Task: estimate the LDA result for ordered In₀.₅Ga₀.₅S₀.₂₅Se₀.₇₅ [Pm] (biaxial ε∥ = -3%, (001) plane).
Answer: mean atomic volume 24.1 A^3/atom

Q: What does PBEsol give for ordered AgInS₀.₅Te₁.₅ [C2] (external pressure of 1.5 GPa)?
A: The softest optical mode frequency at q = 0 (negative if unstable) is 22.75 cm⁻¹.

Q: What does PET-OMat-S (machine-learned potential) give for Sn₂Rh₄VNb [Cmmm] (remark: not the ground state)?
A: The mean atomic volume is 16.0 A^3/atom.

Q: What does HSE06 give for Ga₂NP [P-4m2]?
A: The calculated minimum direct band gap is 1.382 eV.